r2SCAN run on low-density amorphous structure of InGaZnO4 at 5.24 grams per cubic centimetre, O atom (bonded to 2 Ga and 1 Zn; 3.62 Å from the defect) at an O vacancy holding one H (charge +1; as H on metal; the missing O was bonded to 1 Ga and 2 Zn; nearest metals Ga at 1.9 Å, Zn at 2.1 Å, Zn at 2.2 Å, Zn at 3.0 Å and Ga at 3.0 Å) (remark: such values missed their lab check; a learned potential made the glass; includes a lasting rearrangement of the glass) finished: oxygen-17 quadrupolar coupling C_Q = -4.14 MHz, EFG asymmetry parameter η = 0.87
LAK on r2SCAN geometries run on amorphous InGaZnO_x (In/Ga/Zn molar ratio 4/1/1), O atom (bonded to 2 In and 1 Ga; 2.54 Å from the defect) at interstitial H (charge -1; as a hydroxyl; nearest metals Ga at 2.5 Å, In at 2.6 Å, In at 2.7 Å, Ga at 2.8 Å and In at 3.1 Å) (remark: such values missed their lab check; a learned potential made the glass; metals trap two of the electrons, and in HSE06 such forms are almost never as stable as charge +1; includes a lasting rearrangement of the glass) finished: oxygen-17 quadrupolar coupling C_Q = 5.04 MHz